Formula	Symmetry	Functional	Result
MnPdSb6	C2/m	r²SCAN+rVV10	Drude plasma frequency 3.08 eV; r.m.s. Fermi speed 4.69 ×10⁵ m/s; interconnect figure of merit ρλ 26.5 ×10⁻¹⁶ Ω m²; smallest intraband plasma frequency 3.02 eV; largest intraband plasma frequency 3.12 eV; product of resistivity and electron mean free path along the most favourable axis 25.9 ×10⁻¹⁶ Ω m²
intermetallic TiCu$_3$Zn	Cmcm, No. 63	r2SCAN	Drude plasma frequency 3.55 eV; r.m.s. Fermi speed 4.73 ×10⁵ m/s; interconnect figure of merit ρλ 19.5 ×10⁻¹⁶ Ω m²; smallest intraband plasma frequency 2.44 eV; largest intraband plasma frequency 4.42 eV; product of resistivity and electron mean free path along the most favourable axis 13.7 ×10⁻¹⁶ Ω m²
intermetallic NaAg$_2$	Fd$\bar{3}$m, No. 227	r2SCAN	Drude plasma frequency 6.17 eV; r.m.s. Fermi speed 10.6 ×10⁵ m/s; interconnect figure of merit ρλ 13.8 ×10⁻¹⁶ Ω m²
intermetallic Fe$_2$Rh$_6$Pd	C2/m, No. 12	r2SCAN	Drude plasma frequency 2.71 eV; r.m.s. Fermi speed 1.95 ×10⁵ m/s; interconnect figure of merit ρλ 14.3 ×10⁻¹⁶ Ω m²; smallest intraband plasma frequency 2.44 eV; largest intraband plasma frequency 3.03 eV; product of resistivity and electron mean free path along the most favourable axis 11.5 ×10⁻¹⁶ Ω m²
intermetallic La$_2$Ag$_4$Al$_5$	Immm, No. 71	r2SCAN	Drude plasma frequency 3.21 eV; r.m.s. Fermi speed 5.65 ×10⁵ m/s; interconnect figure of merit ρλ 28.8 ×10⁻¹⁶ Ω m²; smallest intraband plasma frequency 2.58 eV; largest intraband plasma frequency 3.59 eV; product of resistivity and electron mean free path along the most favourable axis 24.4 ×10⁻¹⁶ Ω m²
Sc$_2$AsTe	P6$_3$/mmc, No. 194	r2SCAN	Drude plasma frequency 3.25 eV; r.m.s. Fermi speed 4.14 ×10⁵ m/s; interconnect figure of merit ρλ 19.8 ×10⁻¹⁶ Ω m²; smallest intraband plasma frequency 1.10 eV; largest intraband plasma frequency 3.90 eV; product of resistivity and electron mean free path along the most favourable axis 13.8 ×10⁻¹⁶ Ω m²
strontium aluminum silicide (Sr$_2$AlSi$_2$)	C2/m, No. 12	r2SCAN	Drude plasma frequency 2.31 eV; r.m.s. Fermi speed 3.78 ×10⁵ m/s; interconnect figure of merit ρλ 37.5 ×10⁻¹⁶ Ω m²; smallest intraband plasma frequency 1.65 eV; largest intraband plasma frequency 2.82 eV; product of resistivity and electron mean free path along the most favourable axis 26.3 ×10⁻¹⁶ Ω m²
GaNb$_4$B$_2$P	P$\bar{6}$m2, No. 187	r2SCAN	Drude plasma frequency 2.12 eV; r.m.s. Fermi speed 3.43 ×10⁵ m/s; interconnect figure of merit ρλ 44.8 ×10⁻¹⁶ Ω m²; smallest intraband plasma frequency 1.99 eV; largest intraband plasma frequency 2.35 eV; product of resistivity and electron mean free path along the most favourable axis 40.9 ×10⁻¹⁶ Ω m²
VNiB	Cmcm	r2SCAN	Drude plasma frequency 3.38 eV; r.m.s. Fermi speed 2.55 ×10⁵ m/s; interconnect figure of merit ρλ 12.2 ×10⁻¹⁶ Ω m²; smallest intraband plasma frequency 2.26 eV; largest intraband plasma frequency 3.98 eV; product of resistivity and electron mean free path along the most favourable axis 8.40 ×10⁻¹⁶ Ω m²
intermetallic IrZn$_4$Ga	C2/c, No. 15	r2SCAN	Drude plasma frequency 2.73 eV; r.m.s. Fermi speed 5.21 ×10⁵ m/s; interconnect figure of merit ρλ 37.0 ×10⁻¹⁶ Ω m²; smallest intraband plasma frequency 2.44 eV; largest intraband plasma frequency 3.00 eV; product of resistivity and electron mean free path along the most favourable axis 34.3 ×10⁻¹⁶ Ω m²
Pd4Au5	Immm	r2SCAN	Drude plasma frequency 5.92 eV; r.m.s. Fermi speed 7.43 ×10⁵ m/s; interconnect figure of merit ρλ 11.5 ×10⁻¹⁶ Ω m²; smallest intraband plasma frequency 5.79 eV; largest intraband plasma frequency 6.11 eV; product of resistivity and electron mean free path along the most favourable axis 9.83 ×10⁻¹⁶ Ω m²
W3Ni2N	P4132	r2SCAN	Drude plasma frequency 1.58 eV; r.m.s. Fermi speed 1.83 ×10⁵ m/s; interconnect figure of merit ρλ 37.9 ×10⁻¹⁶ Ω m²
strontium palladium antimonide (Sr$_2$Pd$_5$Sb$_2$)	P4/mmm, No. 123	r2SCAN	Drude plasma frequency 4.69 eV; r.m.s. Fermi speed 6.78 ×10⁵ m/s; interconnect figure of merit ρλ 16.4 ×10⁻¹⁶ Ω m²; smallest intraband plasma frequency 4.53 eV; largest intraband plasma frequency 5.00 eV; product of resistivity and electron mean free path along the most favourable axis 15.3 ×10⁻¹⁶ Ω m²
silver copper sulfide (AgCuS$_2$)	Pmmm, No. 47	r2SCAN	Drude plasma frequency 4.38 eV; r.m.s. Fermi speed 6.00 ×10⁵ m/s; interconnect figure of merit ρλ 15.7 ×10⁻¹⁶ Ω m²; smallest intraband plasma frequency 3.12 eV; largest intraband plasma frequency 5.87 eV; product of resistivity and electron mean free path along the most favourable axis 9.07 ×10⁻¹⁶ Ω m²
Ta4Pd3Se16	C2/m	r²SCAN+rVV10	Drude plasma frequency 1.40 eV; r.m.s. Fermi speed 2.67 ×10⁵ m/s; interconnect figure of merit ρλ 77.5 ×10⁻¹⁶ Ω m²; smallest intraband plasma frequency 0.57 eV; largest intraband plasma frequency 2.05 eV; product of resistivity and electron mean free path along the most favourable axis 44.2 ×10⁻¹⁶ Ω m²
Sn2TaS2	P63/mmc	r²SCAN+rVV10	Drude plasma frequency 4.41 eV; r.m.s. Fermi speed 7.07 ×10⁵ m/s; interconnect figure of merit ρλ 22.0 ×10⁻¹⁶ Ω m²; smallest intraband plasma frequency 0.76 eV; largest intraband plasma frequency 5.37 eV; product of resistivity and electron mean free path along the most favourable axis 15.1 ×10⁻¹⁶ Ω m²